First-principles data

At the HSE06 level, a neutral native phosphorus interstitial in ordered In0.75Ga0.25P [Pmm2] (32-atom cell, from the pure elements) (remark: doubtful: it includes the strain energy of another functional's geometry) shows a formation energy E_f of 3.1 eV.
According to r²SCAN, a neutral vacant platinum site in ScPt2Ag [I4/mmm] (32-atom cell, from the pure elements) has a formation energy E_f of 2.1 eV.
At the HSE06 level, a neutral tellurium antisite on the selenium site (site 4 of 4) in TiMo3Se4Te4 [P3m1] (36-atom cell, from the pure elements) (remark: doubtful: it includes the strain energy of another functional's geometry) shows a formation energy E_f of 0.7 eV.
At the SevenNet-0 (machine-learned potential) level, a neutral Zn-on-Pd antisite in YPdZnGe2 [I-4m2] (25-atom cell, from the pure elements) shows a formation energy E_f of 1.0 eV.
According to r2SCAN+rVV10, a neutral vacant lanthanum site (next to 3 Pd and 4 Zn) in La2PdZn [P21/m] (32-atom cell, from the pure elements) (remark: doubtful: it includes the strain energy of another functional's geometry) has a formation energy E_f of 2.5 eV.
At the LDA level, a neutral vacant gallium site (site 2 of 2) in Mg3Ga [R-3m] (32-atom cell, Mg-rich) (remark: doubtful: it includes the strain energy of another functional's geometry) shows a formation energy E_f of 1.0 eV.
According to PET-OMat-S (machine-learned potential), a neutral vacant barium site (5-fold site) in Ba5InAl5 [P-6m2] (33-atom cell, from the pure elements) has a formation energy E_f of 1.6 eV.
According to HSE06, a neutral vacant oxygen site (3-fold site) in Sr2CdTeO6 [C2/m] (30-atom cell, from the pure elements) (remark: doubtful: it includes the strain energy of another functional's geometry) has a formation energy E_f of 3.3 eV.